Within DD-r2SCAN, a complex of a substitutional Cl impurity at the Te site and a substitutional As impurity at the Te site (ClTe–AsTe) in cadmium telluride (in its lowest form at each charge) (remark: not checked against measurements) is found to have an Ω<sub>rel</sub> at q = 0 of -15.2 Å^3, a biaxial strain coefficient of the defect formation energy ((001) plane, tensile positive), lowest value over all orientations, charge state 0 of 26 meV/%, a (dE_f/dε_∥)_max over orientations, (001) biaxial strain, tension positive, q = 0 of 27 meV/%, a minimum ∂E<sub>form</sub>/∂ε over orientations, uniaxial tension along [110] with lateral relaxation, charge state 0 of 4 meV/% and a strain sensitivity of the defect formation energy under [110] uniaxial tensile stress, signed maximum over orientations (q = 0) of 21 meV/%.
Within r2SCAN+rVV10, (0001)-oriented wurtzite Al<sub>0.67</sub>Sc<sub>0.33</sub>N between shorted (111)-oriented platinum electrodes (8 cation planes thick, ordered alloy with zigzag chains of the rarer cation, fcc Pt strained to fit the film, abrupt single-domain model, with Al in place of the metal of the electrode's first plane at its top interface, polarized toward the top interface, planes counted from the interface that the polarization points away from) (remark: not checked against measurements; an electrode reconstructed) is found to have a cation–anion polar displacement along the film normal in cation plane 7 of 0.48 Å and a cation–anion polar displacement along the film normal in cation plane 8 of 0.53 Å.